compound  symmetry  system  functional  remark  A_iso(⁶⁹Ga) [MHz]  axial hyperfine coupling constant b of ⁶⁹Ga (with A∥ = a + 2b) [MHz]
wurtzite GaN  P63mc  Rh on Ga's site, charge -1, spin 3/2, about C3v symmetry, nucleus: Ga with 4 N at 1.95 to 1.97 Å, 5.16 Å from the atom with the most spin  DD-PBE0 on HSE06 geometries  the isotropic part lacks core polarization  -1.88  0.20